{"compound": "hydroxylated monoclinic HfO2(-111), with 2.3 terminal OH and 2.3 bridging OH per nm²", "system": "band of the O-H stretch of OH bonded to Hf (one mode per cell) at the reacting site before the step O-H* + MoO2Cl2 → O-MoO2Cl* + HCl, 1.3 nm² cell", "method": "r2SCAN+rVV10", "remark": "not checked against measurements", "I_IR per cell (E ⊥ surface) [km/mol]": 13}
{"compound": "the gas-phase reaction Mo(cyclo[CH2CHCHCHCHCHCH])(CO)2 + B(OH)(OSiH3)2 → MoH(cyclo[CH2CHCHCHCHCHCH])(OB(OSiH3)2)(CO)2", "system": "second reactant: a molecular model of boron's hydroxyl; surface modeled: silica", "method": "ωB97M-V//ωB97X-D3(BJ)", "remark": "not checked against measurements", "activation enthalpy at 298 K relative to the separated reactants on the singlet surface [kJ mol⁻¹]": 2.8}
{"compound": "α-quartz SiO2", "space_group": "P3221", "system": "Mg on Si's site next to a vacancy of O, charge -1, spin 1/2, about C1 symmetry, nucleus: O with 1 Si at 1.56 Å and 1 Mg at 1.85 Å, 3.99 Å from the atom with the most spin", "method": "r2SCAN on HSE06 geometries", "¹⁷O quadrupole coupling constant [MHz]": -2.58, "site spin magnetisation (Voronoi-cell integration) [electrons]": 0.013}
{"compound": "interstitial O in amorphous In-Ga-Zn oxide (In:Ga:Zn = 5:1:6)", "system": "at a site where it rests at charge 0 as a peroxide ion, with O bonded to Zn at 2.15 Å, In at 2.26 Å, Zn at 2.45 Å, and O bonded to Zn at 2.01 Å, In at 2.23 Å, Ga at 2.32 Å", "method": "HSE06 (relaxed in HSE06)", "remark": "a learned potential made the glass; not checked against measurements, and a related check on crystals missed; one site in one model; includes a lasting rearrangement of the glass", "effective correlation energy U [eV]": -1.16}